Simulation summary

Compound; Symmetry; observed; Method; Remark; Formation energy per atom [eV/atom]
PdNiSi; P-62m; -; PET-OMat-S (machine-learned potential); -; -0.62
hexagonal TiSiC2; P63mc; -; DFT (PBEsol); -; -0.10
HfWC; P3m1; -; DFT (PBEsol); -; -0.45
monoclinic CsLuC2O6; C2/c; -; DFT (PBEsol); -; -2.21
tetragonal WS3; P4/nmm; -; vdW-DF-C09; doubtful: it includes the strain energy of another functional's geometry; -0.25
hexagonal BAs; P63/mmc; -; r2SCAN meta-GGA; -; 1.04
NaCl-type TmN; -; formation enthalpy -334 kJ/mol (rock salt); DFT (PBE); -; -1.32
tetragonal Pb2ZrSnO6; P4/mmm; -; DFT (PBE); doubtful: it includes the strain energy of another functional's geometry; -1.90
tetragonal HfVO4; I-4m2; -; DFT (PBE); -; -2.89
cubic ordered BaZr0.5Ti0.5O3; Fm-3m; -; DFT (PBEsol); -; -3.31
rhombohedral In4Ga3P7; R3m; -; DFT (PBE); -; -0.28
GeS; Cmcm; GeS (orthorhombic, Pnma): formation enthalpy -69 kJ/mol, or -0.358 eV/atom; DFT-LDA; -; -0.34